Computed values

crystal  space group  method  remark  enthalpy of mixing ΔH_mix from the C2/m end members Pt2Ni3Si2 and Pt2Fe3Si2 [meV per atom]
Pt2Fe2NiSi2  Cm  r2SCAN meta-GGA  doubtful: the cell and its end members may not have kept one structure  16.40